First-principles data

* CSi2N4 (P21/m, No. 11), +2% uniaxial strain along [010]: GFN1-xTB (tight binding) computed band-gap energy 3.2 eV
* WO3 (Cmcm), +4.5% shear strain between [001] and [100]: HSE06@PBE computed band-gap energy 2.9 eV [lab value: unstrained WO3 (phase not stated): band gap = 2.8 eV (indirect, approximate)]
* zinc-blende GaN: HSE06@PBE computed band-gap energy 2.7 eV [lab value: band gap = 3.3 eV (zincblende, 0 K, direct)]
* ZnSnPAs (I212121), +2% biaxial strain in the (001) plane: PBEsol (remark: doubtful: so small a gap may close between the k-points) computed band-gap energy 0.0 eV
* CsRbSr2I6 (P4/mmm, No. 123): HSE06@PBE computed band-gap energy 4.4 eV
* ordered W0.5Mo0.5O3 (P21/m, No. 11): HSE06@PBE computed band-gap energy 1.8 eV
* Fe2OS (C2/m, No. 12): PBEsol computed band-gap energy 0.0 eV
* CoRh2 (Fm-3m, No. 225): PBEsol computed band-gap energy 0.0 eV
* GaAl6Sb7 (R3m): PBE+D3 computed band-gap energy 0.6 eV
* YRh3C (Pm-3m, No. 221), +3% uniaxial strain along [111], other dimensions held: PBE0 computed band-gap energy 0.0 eV
* tetragonal PbTiO3 (P4mm, No. 99), -1% biaxial strain in the (110) plane: HSE06 computed band-gap energy 2.9 eV
* ilmenite LiNbO3: r2SCAN computed band-gap energy 4.4 eV [lab value: LiNbO3 (R3c): band gap = 4.0 eV (approximate)]
* LaAlO3 (Imma, No. 74): HSE06@PBE computed band-gap energy 5.6 eV [lab value: LaAlO3 (perovskite): band gap = 5.6 eV (d-state bandgap)]
* MgScYO4 (Aem2, No. 39), at 3 GPa: HSE06 computed band-gap energy 5.3 eV
* ordered GaSe0.5S0.5 (Cm, No. 8): LDA computed band-gap energy 0.9 eV
* InGaSSe, sheet: MS2 computed band-gap energy 1.7 eV
* NbCo2Ni (Pmm2, No. 25): PBEsol computed band-gap energy 0.0 eV
* ordered Hf0.5Zr0.5N (C2/m, No. 12), +1% uniaxial strain along [100]: PBE computed band-gap energy 0.0 eV
* wurtzite ZnO: GW (G₀W₀@PBE) computed band-gap energy 1.9 eV [lab value: band gap = 3.2 eV (300 K)]
* HgZn2SeTe2 (P3m1, No. 156), +4.5% biaxial strain in the (10-10) plane, other dimensions held: PBEsol (remark: doubtful: the gap is so narrow that the bands may be crossed or inverted) computed band-gap energy 0.0 eV
* wurtzite MgO: HSE06@PBE computed band-gap energy 5.1 eV [lab value: MgO (magnesia, Fm-3m): band gap = 7.8 eV]
* kappa-Al2O3, +4.5% shear strain between [001] and [010]: HSE06@PBE computed band-gap energy 6.7 eV [lab value: unstrained Al2O3 (hR10, R-3c): band gap = 8.7 eV (ceramic, >99% purity)]
* γ-Si3N4 (Fd-3m, No. 227): HSE06@PBE computed band-gap energy 4.7 eV [lab value: band gap = 4.8 eV (c (cubic))]
* GaAlN2 (P3m1): PBE+SOC computed band-gap energy 3.1 eV